Simulation summary

H interstitial in the interfacial region of amorphous SiO$_2$ on the (010) surface of β-Ga$_2$O$_3$, 5.3 Å into the β-Ga2O3 from interface 2, bonded to 1 O at charge +1, bonded to 1 O at charge -1 by HISS (remark: one site in one model; the H stays a proton, with its electrons on the stack's own atoms; the same calculation in HSE06 missed its lab check) => thermodynamic transition level ε(+1/-1) relative to the β-Ga$_2$O$_3$ VBM 4.91 eV
amorphous indium gallium oxide with an atomic In:Ga ratio of 1:2, O atom (bonded to 2 In and 1 Ga; 3.07 Å from the defect) at interstitial H (charge +1; as a hydroxyl; nearest metals Ga at 2.2 Å, Ga at 2.4 Å, Ga at 2.7 Å, Ga at 2.7 Å and Ga at 2.8 Å) by r2SCAN (remark: such values missed their lab check; a learned potential made the glass; includes a lasting rearrangement of the glass) => C_Q(¹⁷O) 5.33 MHz, EFG tensor asymmetry 0.16
amorphous indium zinc oxide with an atomic In:Zn ratio of 1:1, Zn atom (bonded to 4 O; 3.84 Å from the defect) at interstitial H (charge +1; as a hydroxyl; nearest metals In at 2.6 Å, In at 2.7 Å, In at 2.7 Å, In at 2.8 Å and In at 2.9 Å) by r2SCAN (remark: such values missed their lab check; a learned potential made the glass) => ⁶⁷Zn NMR quadrupolar coupling parameter C_Q 9.8 MHz, EFG tensor asymmetry 0.42
amorphous oxide with a metal composition of In:Ga:Zn = 1:4:1, Zn atom (neighbours O at 1.92, 1.92, 1.97 and 1.99 Å; nearest metal Ga at 3.10 Å; 3.15 Å from the defect) at interstitial H (charge +1; as a hydroxyl; nearest metals Ga at 2.3 Å, In at 2.8 Å, Ga at 3.0 Å, Zn at 3.1 Å and Ga at 3.2 Å) by r²SCAN ΔSCF (remark: not checked against measurements; a learned potential made the glass; includes a lasting rearrangement of the glass; without the cell's charged background, about 0.2 eV higher per unit of positive charge) => ΔBE(Zn 2p) relative to the Zn mean in the defect-free film -0.27 eV
polar orthorhombic (Pca21) ZrO$_2$, epitaxial constraint: polar phase (011), biaxial strain -2%, orientation chosen by lowest energy for this phase by r²SCAN+rVV10 (remark: not checked against measurements) => energy relative to the polar orthorhombic Pca2_1 film 0.0 meV per formula unit
wurtzite aluminium nitride [P6$_3$mc, hexagonal], Os$_\text{Al}$ defect, spin state with total moment 2 μB for defect charge -1 and 3 μB for defect charge -2 by DD-r²SCAN (remark: a lower electronic state was found; such values missed their lab check) => vertical emission energy for radiative electron capture at charge state -1 0.33 eV, vertical photoionisation energy for electron release from charge state -2 2.71 eV, vertical transition energy for radiative hole capture, initial charge state -2 3.94 eV, vertical photoionization energy for hole emission from charge state -1 6.31 eV
Al$_8$SbAs$_7$ [F$\bar{4}$3m, cubic], O$_\text{As}$ defect, ordered alloy, 24g, Al×4 at 2.47 Å on average by HSE06 => nearest-neighbour distance d$_{NN}$ of O (neighbour: Al), charge +1 1.92 angstrom, off-center displacement of O (charge state +1) 0.67 angstrom, nearest-neighbour distance d$_{NN}$ of O (neighbour: Al), charge -1 1.76 angstrom, off-center displacement of O (charge state -1) 1.01 angstrom
clean CoO(100) slab, reaction CoCl2(NH3)* + NH3(g) → CoCl2(NH3)2* at a top Co atom (originally bonded to 5 O), cell area 1.42 nm² by HSE06-D3(BJ)//r²SCAN+rVV10 (remark: not checked against measurements) => reaction energy of the ligand uptake step -0.40 eV